Q: What does HSE03 give for Ca substituting for Au (next to 10 Au and 2 Sn) in Au5Sn (space group R32) (1 in 20)?
A: The density of states within about 0.4 eV of the Fermi level is 0.255 states/eV per atom.

Q: What does DFT (r2SCAN) give for phosphorus incorporated on the nitrogen sublattice (P(N)) (site 4 of 4) in Nb₅WC₂N₄ (space group No. 156) (1 out of 16)?
A: The substitution energy is 3.00 eV.

Q: What does DFT-PBEsol give for the (010) surface of Ag2SiSe3 (space group P21/c) (6.9 Å film)?
A: The ionization potential is 5.43 eV.

Q: What does PET-OMat-S (machine-learned potential) give for Ti₅Co₆Zn (space group No. 71)?
A: The volume is 12.9 Å³ per atom.

Q: What does hybrid DFT (HSE06) give for the MnGaSn (001) surface (space group No. 139) (slab thickness = 12.2 Å)?
A: The density of states within about 0.2 eV of the Fermi level is 0.340 states/eV per atom, the spin polarisation near the Fermi level is -28.39 % and the largest spin moment on one atom is 3.809 μB.

Task: estimate the HSE12 result for the LaRhPdSbAs (100) surface (space group No. 129) (slab thickness = 17.9 Å).
Answer: density of states within about 0.2 eV of the Fermi level 0.362 states/eV per atom

Q: What does DFT (r2SCAN) give for silver incorporated on the nickel sublattice (Ag(Ni)) in Ni₂As (space group No. 225) (1 out of 16)?
A: The lattice constant a is 5.474 Å, the mean distance from the doped site to its 4 nearest neighbours is 2.503 Å and the change in volume per atom is 3.013 %.

Task: estimate the HSE12 result for InSn (space group No. 187).
Answer: density of states within about 0.2 eV of the Fermi level 0.455 states/eV per atom and mean Fermi velocity 12.89 10⁵ m/s

Task: estimate the MACE-MPA-0 (machine-learned potential) result for Cs₂MgSnS₄ (space group No. 121).
Answer: volume 31.7 Å³ per atom

Task: estimate the DFT-PBEsol result for the Mo₄AlS₈ (001) surface (space group No. 119) (slab thickness = 4.8 Å).
Answer: density of states within about 0.2 eV of the Fermi level 0.380 states/eV per atom and largest spin moment on one atom 0.000 μB

Task: estimate the DFT (r2SCAN) result for the (11-20) surface of CoAg (space group P3m1) (6.7 Å film).
Answer: surface energy 1.22 J/m²

Task: estimate the DFT (r2SCAN) result for a neutral aluminum-site vacancy (V(Al)) (site 1 of 2) in HfZr₂Rh₂NiAl₃ (space group No. 8) (27-atom simulation cell).
Answer: mean outward shift of the defect site's first shell of neighbours -0.017 Å and largest shift of a host atom 0.259 Å